Simulation summary

Formula  Case  Method  Remark  Binding energy (positive if bound) relative to interstitial H 4.9 Å into the amorphous InGa$_{3}$Zn$_{2}$O$_{8}$, Fermi level at the VBM of amorphous InGa$_{3}$Zn$_{2}$O$_{8}$ [eV]  E$_{B}$, positive when bound, relative to interstitial H 4.9 Å deep in amorphous InGa$_{3}$Zn$_{2}$O$_{8}$, E$_{F}$ at the centre of the amorphous InGa$_{3}$Zn$_{2}$O$_{8}$ gap [eV]
N on O's site with added H near the interface of amorphous HfO2 on amorphous InGa3Zn2O8  2.3 Å into the amorphous InGa3Zn2O8 from interface 1  HSE06  one site in one model; includes a wider rearrangement of the stack; its depth differs with its charge; the passivant doesn't stay bonded at the defect; not checked against measurements  -0.62  -0.52